Computed values

Ni8Bi2P (Immm) / PET-OMat-S (machine-learned potential) / volume 13.8 Å³/atom